bare Ir(111), band of the Mo-Cl stretch of Cl bonded to Mo (one mode per cell) at the reacting site after the step MoOCl4 → MoOCl3* + Cl*, 1.0 nm² cell by r2SCAN+rVV10 (remark: not checked against measurements; the product may have lower forms) => IR band intensity per simulation cell (electric field along the surface normal) 24 km/mol
rhodium silicide (RhSi) [Pnma], Au$_{\mathrm{Si}}$ defect, chemical-potential range limited by precipitation of the pure elements or by vacancies forming spontaneously, without other compounds as competing phases by r²SCAN (remark: not checked against measurements) => Au impurity formation energy in the Rh-rich limit, referenced to bulk Au 1.67 eV, Au impurity formation energy in the Si-rich limit, referenced to bulk Au 3.36 eV